Computed values

1. rhombohedral perovskite LaAlO₃, N–N defect pair (N_O–N_O), ground-state configuration in each charge state: HSE06 (remark: rough, as the host's stress is far from linear; the supercell may bias an open shell's anisotropy; not checked against measurements) lowest principal value of the defect elastic dipole, q = +2, Fermi energy at the valence-band maximum (expansion positive) 4.4 eV, intermediate principal value of the elastic dipole tensor (positive = expansive) for charge state +2, Fermi level at the VBM 14.8 eV, elastic dipole tensor, max. principal value (q = +2, E_F at VBM, > 0 for expansion) 18.6 eV
2. surface reaction Mo(NH₃)P(ads) → MoP(ads) + NH₃(ads) on Mo/N-terminated β-Mo₂N(001): r2SCAN+rVV10//rev-vdW-DF2 (remark: this method puts whole depositions too far uphill; the program warned about an electronic state) reaction energy at infinite separation of the adsorbed species 0.21 eV